DFT results

Compound & Symmetry & System & Theory & Result \\
\hline
Cd2Zn3S2Se3 & Imm2 & +0.5% biaxial strain in the (001) plane & r²SCAN+D4 & ΔE vs. the undeformed cell 0.238 meV/atom; mean in-plane stress σ_∥ (positive = tensile) 0.325 GPa \\
AlAs2Ga2P & P3m1 & biaxially strained by +1.5% in the (0001) plane & GFN1-xTB (tight binding) & ΔE vs. the undeformed cell 4.064 meV/atom; mean in-plane stress σ_∥ (positive = tensile) 1.884 GPa \\
InAl4P4As & R3m & +2% uniaxial strain along [1-100] & MACE-MPA-0 (machine-learned potential) & ΔE vs. the undeformed cell 2.992 meV/atom; uniaxial stress (tension positive) 2.163 GPa \\
C2GeSi & P-6m2 & +1% uniaxial deformation along [1-100] & r²SCAN+D3(BJ) & ΔE vs. the undeformed cell 2.041 meV/atom; uniaxial stress (tension positive) 4.462 GPa \\